{"compound": "a-InGaZnO4 model prepared by cooling at 3 K/ps", "system": "O atom (bonded to 2 In and 1 Ga; 2.75 Å from the defect) at an O vacancy holding one H (charge -1; as H on metal; the missing O was bonded to 2 Ga and 1 Zn; nearest metals Ga at 1.6 Å, Zn at 1.7 Å, Ga at 2.1 Å, Ga at 3.1 Å and Zn at 3.5 Å)", "method": "HSE06 on r2SCAN geometries", "remark": "such values missed their lab check; a learned potential made the glass; it may ionize in a larger cell; metals trap two of the electrons, and in HSE06 such forms are almost never as stable as charge +1", "electric quadrupole coupling constant C_Q of the O-17 nucleus [MHz]": 5.98}
{"compound": "diamond (C)", "system": "substitutional Be (Be_C), net spin 2 μB at charge 0 and 1 μB at charge -1", "method": "DD-r2SCAN", "remark": "the spin is unsure; such values missed their lab check", "0 K emission peak width (FWHM) for capture of a VBM hole by the -1 charge state [eV]": 0.40}